DFT results

| crystal | system | functional | remark | result |
|---|---|---|---|---|
| amorphous In-Ga-Zn oxide (In:Ga:Zn = 1:1:2) | Zn atom (bonded to 4 O; 3.00 Å from the defect) at an O vacancy holding two H (charge 0; as two H on metals; the missing O was bonded to 1 In and 3 Zn; nearest metals Zn at 1.8 Å, In at 2.1 Å, Zn at 2.1 Å, Zn at 2.6 Å and Zn at 3.5 Å) | r2SCAN | not checked against measurements; a learned potential made the glass; with the core hole its sign may differ | initial-state Zn 1s binding-energy shift (relative to its element's mean in the defect-free film) -0.02 eV; initial-state Zn 1s binding-energy shift (relative to the same atom without the defect) 0.04 eV |
| shorted SrMoO3(001)/PbTiO3(001)/SrMoO3(001) MFM stack (tetragonal P4mm ferroelectric, SrO electrode termination) | 17-cation-layer film, TiO2 termination, SrMoO3 (cubic perovskite) strained to the film lattice, abrupt monodomain model | r2SCAN+rVV10 | not checked against measurements; sensitive to the k-mesh; carriers spilled into the film in r2SCAN+rVV10, so barriers and fields reflect a pinned band edge, not the interface | electric displacement field in the film's middle 64.5 μC/cm² |